Computed values

formula  symmetry  case  theory  remark  result
gallium nitride (GaN)  -  defect pair of a Ga monovacancy and a Mn-for-Ga substitution (V_Ga–Mn_Ga), charge +2, spin 5/2, about Cs symmetry, nucleus: Ga with 4 N at 1.93 to 1.95 Å, 6.11 Å from the atom with the most spin, mean of 2 alike  r²SCAN on HSE06 geometries  a state with opposed spins is lower; the ground state is unsure; the isotropic part lacks core polarization; in a test radical the isotropic part was over 25% off the all-electron value  ⁶⁹Ga isotropic hyperfine coupling -21.1 MHz; dipolar hyperfine coupling T(⁶⁹Ga) (A∥ = A_iso + 2T) -0.18 MHz
amorphous mixed oxide of indium, gallium and zinc in the atomic proportions 3:1:1  -  O atom (neighbours Zn at 1.90 Å (which has 4 O), In at 2.15 Å (5 O), Zn at 2.17 Å (4 O), In at 2.20 Å (5 O); 2.13 Å from the defect) at an O vacancy holding one H (charge +1; as H on metal; the missing O was bonded to 2 In and 2 Zn; nearest metals Zn at 1.5 Å, In at 2.2 Å, In at 2.3 Å, Zn at 2.3 Å and Zn at 3.4 Å)  r²SCAN ΔSCF  not checked against measurements; a learned potential made the glass; without the cell's charged background, about 0.2 eV higher per unit of positive charge  O 1s core-level shift (CLS) from the mean O binding energy in the pristine film -0.65 eV
4H-SiC  P63mc  Cl on C's site next to Ti on Si's site, 4H polytype, charge -1, spin 1, on the quasi-cubic site of C and the quasi-cubic site of Si, about Cs symmetry, nucleus: Cl with 2 Si at 2.22 Å and 1 Ti at 2.37 Å, part of the defect, 2.37 Å from the atom with the most spin  DD-PBE0 on HSE06 geometries  the isotropic part lacks core polarization  a_iso(³⁵Cl) -1.50 MHz; b(³⁵Cl) (with A∥ = a + 2b) 0.44 MHz
a shorted capacitor of polar (Pca21) Hf0.5Zr0.5O2 (111) between Ir(111) electrodes  -  6 cation planes thick, ordered alloy, fcc Ir strained to fit the film, abrupt single-domain model, polarization counted from cubic fluorite, with 1/2 O removed and 1/2 N added for each outermost cation at its top interface, polarized away from the top interface, planes counted from the interface that the polarization points away from  r²SCAN+rVV10  not checked against measurements  mean QTAIM charge of the cations in cation plane 1 2.57 e; mean QTAIM charge of the cations in cation plane 2 2.67 e; mean QTAIM charge of the cations in cation plane 3 2.67 e; mean QTAIM charge of the cations in cation plane 4 2.67 e; mean QTAIM charge of the cations in cation plane 5 2.67 e; mean QTAIM charge of the cations in cation plane 6 2.55 e
amorphous In-Ga mixed oxide with a molar In-to-Ga ratio of 1:1  -  O atom (bonded to 1 In and 2 Ga at 1.81 to 2.14 Å), melt-quench model no. 6, without defects  HSE06 on r²SCAN geometries  such values missed their lab check; a learned potential made the glass; the sign means little, as η is near 1  oxygen-17 quadrupolar coupling C_Q 4.84 MHz
monoclinic HfO2(001) hydroxylated to 7.6 bridged OH groups/nm²  -  F atom (bonded to 2 Hf of the surface) of reacted XeF2 (split into Xe (with no bond to the surface) and 2 × F (on Hf)), surface concentration Γ = 0.95 nm⁻²  r²SCAN ΔSCF on r²SCAN+rVV10 geometries  not checked against measurements; other products may be lower  F 1s XPS chemical shift referenced to the F atom bonded to Xe in the free XeF2 molecule -0.88 eV; initial-state term of ΔEB(F 1s) relative to F attached to Xe in XeF2 gas 0.06 eV; F 1s core-level shift minus its initial-state part, relative to F bonded to Xe in gas-phase XeF2 -0.94 eV
the reaction NH3* + Br* → NH2* + HBr* on Si-terminated HfSi(210) (axes b < c < a)  -  -  rev-vdW-DF2  not checked against measurements  reaction energy with each species adsorbed separately 1.69 eV
InGaZnO4 in the amorphous state  -  Ga atom (bonded to 4 O; 3.35 Å from the defect) at interstitial H (charge +1; as a hydroxyl; nearest metals Ga at 2.5 Å, Ga at 2.5 Å, In at 2.8 Å, In at 2.8 Å and Ga at 3.2 Å)  r2SCAN  such values missed their lab check; a learned potential made the glass; includes a lasting rearrangement of the glass  ⁷¹Ga quadrupolar coupling constant C_Q 27.8 MHz; ηQ 0.66
amorphous Al2O3 on amorphous InGa3Zn2O8  -  O atom (bonded to 1 H at 0.96 Å, 1 Ga at 1.85 Å and 1 Zn at 2.10 Å; bonded to the added H; 1.9 Å into the amorphous InGa3Zn2O8 from the interface) at a Ga vacancy with added H (charge -2; 1.6 Å into the amorphous InGa3Zn2O8 from the interface) in a stack  HSE06 ΔSCF  atoms' shifts narrowly missed their lab check; one small model of the interface; includes a wider rearrangement of the stack; atoms move off their sites  O 1s chemical shift relative to the same atom in the absence of the defect 0.85 eV
H:Si(001)-2×1  -  loss peak (mostly the Si-H stretch of SiH2 bonded to two Si; the higher in wavenumber of 2 such) in the infrared difference spectrum (after less before, reacting groups only, field normal to the surface, 20 cm-1 line width) of the step H* + H* → H2(g) (with both atoms from the first of two neighbouring top atoms that aren't dimerised (SiH-H and SiH-H); each site atom also has an outer H), cell area 2.4 nm²  r²SCAN+rVV10  not checked against measurements; the product may have lower forms  IR int. loss (normalized per cell, height-matched single line) 16 km/mol
amorphous In-Zn mixed oxide with a molar In-to-Zn ratio of 2:1  -  In atom (neighbours O at 2.09, 2.16 and 2.18 Å; H at 1.87 Å; nearest metal In at 3.26 Å; 1.87 Å from the defect) at an O vacancy with one H 3.3 Å away (charge 0; as H on metal; the missing O was bonded to 1 In and 2 Zn; the metals nearest to the vacant site are In at 2.0 Å, In at 2.0 Å, In at 2.6 Å, In at 2.7 Å and In at 3.8 Å)  r2SCAN  not checked against measurements; a learned potential made the glass; it may ionize in a larger cell; this method's Ga and In couplings were 30 to 70% too small in two measured radicals; the isotropic part lacks core polarization; this form is never the stable one in HSE06  ¹¹⁵In Fermi contact hyperfine coupling 1302 MHz; principal value of A(¹¹⁵In) with the smallest magnitude 1248 MHz; A_mid(¹¹⁵In) (hyperfine principal value of intermediate magnitude) 1252 MHz; largest-magnitude eigenvalue of the In-115 hyperfine matrix 1407 MHz
amorphous Y2O3  -  reaction Y-O + NH3 → Y-NH2 + H-O of one molecule with one Y-O bond, at the bond with the lowest transition state found  r²SCAN on r²SCAN+rVV10 geometries  barely checked against measurements; a learned potential made the glass; probably about 0.2 eV too low, to judge by coupled cluster on molecules; the search is unsure in glasses with a metal; the attacked bond doesn't fully break  barrier to reaction from the molecule's energetically most favourable state beside the bond 0.10 eV
amorphous mixed oxide of indium, gallium and zinc in the atomic proportions 2:1:2  -  O atom (bonded to 2 In and 1 Ga at 1.81 to 2.18 Å), melt-quench model no. 5, without defects  r2SCAN  such values missed their lab check; a learned potential made the glass  oxygen-17 quadrupolar coupling C_Q 4.68 MHz; ηQ 0.69
aqueous [In(C3H4N2)3(H2O)3]³⁺  -  octahedral, singlet, ligand bound by 3 ring N, protonated at ring N ×3; ligand, in any protonation state: imidazole  B3LYP-D4/C-PCM with no outer waters  -  In–N_ring bond distance 2.193 Å; minimum In–O(H2O) bond distance 2.265 Å; greatest indium–oxygen bond length to an aqua ligand 2.272 Å
zinc oxide (ZnO)  -  defect pair of H at an interstitial site and a Sn-for-Zn substitution (H_i–Sn_Zn), N↑ − N↓ equivalent to 0 μB at q = +3 and 1 μB at q = +2, higher-lying local minimum at q = +3  HISS  one charge is never the lowest (negative U); the pair isn't bound at some charges; one vibration describes it poorly; such values missed their lab check  Huang–Rhys factor for lattice relaxation after the charge-state change +2 → +3, evaluated in charge state +3 47; accepting-mode phonon energy ħΩ for charge state +3, along the +3/+2 configuration coordinate 49 meV; accepting-mode phonon energy ħΩ for charge state +2, along the +3/+2 configuration coordinate 43 meV
quartz (silica)  P3221  defect pair of an As-for-Si substitution and an Al-for-Si substitution (As_Si–Al_Si), total magnetic moment 1 μB for q = +1 and 0 μB for q = 0  HSE06  from an extrapolated curve; such values missed their lab check  relaxation energy in charge state +1, from the equilibrium geometry of charge state 0 0.80 eV; Huang–Rhys factor for lattice relaxation after the charge-state change 0 → +1, evaluated in charge state +1 17
stepped Ir(211) with one Ir atom at a depth of 0.7 Å replaced by Pd  -  -  rev-vdW-DF2  this method missed its lab check on pure metals  formation energy of substitutional Pd on the Ir site (referenced to the elemental solids) -0.04 eV; segregation energy relative to the equivalent site 4.6 Å below the surface (negative if this site is favored) -0.47 eV
OH⁻-induced cleavage of the Si-C bond of SiF3-C2H5 in water (cluster model of an as-deposited or plasma-treated low-k film)  -  3 additional explicit H₂O, etchant at 1 mol L⁻¹, associative reaction path  DLPNO-CCSD(T)/CBS//B3LYP-D4 plus ωB97M-V/SMD solvation  this method missed its lab check  overall free-energy barrier ΔG‡ (25 °C, largest climb from the reactants or any earlier minimum) 149.6 kJ mol⁻¹; lg(k/s⁻¹) per bond from Eyring theory at 25 °C and c(etchant) = 1 mol/L -13.4
elementary step (CH3)3CNH2* → CH3C(CH2)(CH3)NH2* + H* on NH-covered Ru(0001) with 7.9 preadsorbed NH per nm²  -  surface cell area 1.02 nm²  RPBE//rev-vdW-DF2  any barrier to entering the layer is left out  transition-state level on the energy profile, with the gas-phase reactant as zero 1.93 eV
tantalum-doped In2O3 (Ia-3) containing 4.8×10²⁰ cm⁻³ of substitutional Ta_In (1.56% of that sublattice)  -  uncharged dopants in a regular array, each next to 6 oxygen atoms, r2SCAN lattice as before doping, point symmetry 2 at the dopant, SOC ignored  r2SCAN  the same calculation in HSE06 missed its lab check; another form is close in energy, and other methods may prefer it  Moss–Burstein shift from rigid-band filling of the pure host to the same electron concentration 1.221 eV; optical mass for the same number of electrons added to the frozen bands of the undoped host 0.389 m_e; unscreened free-carrier plasma energy from rigid filling of the undoped host's conduction bands to the same electron concentration 1.84 eV
Ge(111), with one H on each top Ge atom  -  etch step (*Ge)3Ge(CH3) + HF(g) → (*Ge)2GeF(CH3) + *GeH (HF breaking the Ge-Ge back bond), 1.25 nm² cell  r²SCAN+rVV10  -  zero-point vibrational energy correction to the barrier from the adsorbed state -0.10 eV; change in zero-point energy from the separated reactants to the transition state -0.05 eV; ΔZPE of adsorption before reaction 0.05 eV; ΔZPE of reaction (separated reactants → product) 0.02 eV
amorphous mixed oxide of indium, gallium and zinc in the atomic proportions 5:1:6  -  Zn atom (neighbours O at 1.94, 1.99 and 2.02 Å; H at 1.58 Å; nearest metal In at 2.95 Å; 1.58 Å from the defect) at an O vacancy holding one H (charge 0; as H on metal; the missing O was bonded to 2 In and 2 Zn; nearest metals In at 1.7 Å, In at 2.1 Å, Zn at 2.5 Å, Zn at 2.7 Å and Zn at 2.9 Å)  HSE06 on r²SCAN geometries  a learned potential made the glass; it may ionize in a larger cell; this form is never the stable one in HSE06  s-orbital spin population in the atom's PAW sphere 0.015 electrons; p component of the local spin magnetization in the PAW sphere 0.014 electrons; local d spin magnetization in the PAW sphere 0.002 electrons
SiH3N(CH3)2* → N(CH3)2* + SiH3* on Si-terminated Mo3Si(110) with 8.9 preadsorbed Si atoms/nm²  -  surface cell area 1.35 nm²  rev-vdW-DF2  this method missed its lab check on clean surfaces' barriers  forward activation barrier from the adsorbed reactant 0.17 eV; transition-state level on the energy profile, with the gas-phase reactant as zero -0.76 eV
GaAl3P4  P-43m  Sr on Al's site, an ordered alloy  HSE06  not checked against measurements  ZPL (e⁻ capture at q = 0) 1.63 eV; dFC (electron capture, initial charge state 0) 0.25 eV; mean energy of the phonons coupled to electron capture by a center of charge 0 33 meV; classical electron capture barrier for charge state 0 1.93 eV; luminescence band maximum for radiative capture of an electron by the defect with charge 0 1.38 eV; FWHM at 300 K of the luminescence from electron capture by a centre of charge 0 0.28 eV
the aqueous reaction H3PO4 + GeH(OH)(SiH3)2 → H2O + P(O)(OH)2(OGeH(SiH3)2)  -  undissociated molecules at 1 mol/L in pure water, no explicit solvent  LC-ωPBE-D3(BJ)/SMD//B3LYP-D4  checked against only a few measurements  reaction free energy at 25 °C -18.1 kJ mol⁻¹
shorted capacitor of polar (Pca21) Hf0.5Zr0.5O2 (001) on Ti-ended TiN(111) and under Ta-ended TaN(111)  -  8 cation planes thick, ordered alloy, rock-salt TiN and rock-salt TaN strained to fit the film, abrupt single-domain model, polarization counted from cubic fluorite  PBEsol with a finer k-mesh on r²SCAN+rVV10 geometries  not checked against measurements; an electrode reconstructed  Eup − E_down per unit area -0.41 J m⁻²
amorphous In-Ga oxide (In:Ga = 2:1)  -  Ga atom (bonded to 4 O; 3.48 Å from the defect) at an O vacancy (charge 0; the missing O was bonded to 4 In; nearest metals In at 1.7 Å, In at 1.9 Å, In at 2.3 Å, In at 2.4 Å and Ga at 3.5 Å)  r2SCAN  such values missed their lab check; a learned potential made the glass; it may ionize in a larger cell; the sign means little, as η is near 1  ⁷¹Ga quadrupolar coupling constant C_Q -19.1 MHz; ηQ 0.95
gaseous Si(OH)3  -  name: trihydroxosilicon  binary-encounter-Bethe (BEB) theory on Hartree-Fock orbitals with an ωB97M-V threshold  this method missed its lab check  peak electron-impact TICS 7.79 Å²
reaction Rh(C2H4)2(acac)* → Rh(CH3C(O)CHC(CH2)O)(C2H4)2* + H* on Rh(211) precovered with 7.9 NH per nm²  -  1.78 nm² cell, acac: acetylacetonate  rev-vdW-DF2  this method missed its lab check on clean surfaces' barriers  forward activation barrier from the adsorbed reactant 1.33 eV; transition-state level on the energy profile, with the gas-phase reactant as zero 0.08 eV
an O vacancy near the interface of Al2O3 on Ge(001)  -  0.4 Å into the amorphous Al2O3 from interface 1, the upper (001) face of Ge against Al2O3, at a site bonded to 1 Al + 2 Ge  TASK  one site in one model; one charge is only metastable; includes a wider rearrangement of the stack; the carrier is trapped on other atoms nearby; its rebonding leaves an atom further out short of a bond; not converged with the cell's size; the same calculation in HSE06 missed its lab check  (0/-1) charge transition level above the Ge VBM 1.28 eV; (0/-2) charge transition level above the Ge VBM 0.88 eV
cyclo[CH(CH2CH3)CH2CH2CH2CH2](a) → cyclo[C(CH2CH3)CH2CH2CH2CH2](a) + H(a) step on a Ni2Al3(10-11) slab with Al termination  -  -  harmonic transition-state theory on rev-vdW-DF2  this method missed its lab check on barriers  log10(k1/s⁻¹), forward step, T = 200 °C -2.2; log10(k1/s⁻¹), forward step, T = 300 °C 0.3; log10(k1/s⁻¹), forward step, T = 400 °C 2.1; base-10 logarithm of the per-site reverse rate constant in s⁻¹ at 300 °C and unit coverages -2.0; base-10 logarithm of the reactive sticking coefficient at 300 °C -11.3
β-Si3N4(0001) with 6.0 OH and 6.0 NH per nm²  -  band of the O-H stretch of OH bonded to Si (one mode per cell) at the reacting site after the step O-H* + HfCl4 → O-HfCl3* + HCl, 1.5 nm² cell  HSE06-D3(BJ)  not checked against measurements; the product may have lower forms  out-of-plane IR intensity per cell 45 km/mol